First-principles data

Calculations on Ba2GePt (space group Amm2) with r2SCAN yield an interband ε2 (3 eV) of 11 and an interband ε2 (5 eV) of 7.3.
Calculations on Ag2Bi2Pd5 (space group C2/m) with r2SCAN yield an interband ε2 (0.5 eV) of 71, an interband ε2 (0.75 eV) of 52, an interband ε2 (1 eV) of 41, an interband ε2 (1.25 eV) of 30, an interband ε2 (1.5 eV) of 25 and an interband ε2 (2 eV) of 19.
Calculations on Ag2ZnIn (space group P4mm) with r2SCAN yield an interband ε2 (3 eV) of 11 and an interband ε2 (5 eV) of 2.3.
With r2SCAN, we obtain for TiNiAs (space group Pnma) an interband ε2 (0.5 eV) of 48, an interband ε2 (0.75 eV) of 22, an interband ε2 (1 eV) of 28, an interband ε2 (1.25 eV) of 29, an interband ε2 (1.5 eV) of 23 and an interband ε2 (2 eV) of 23.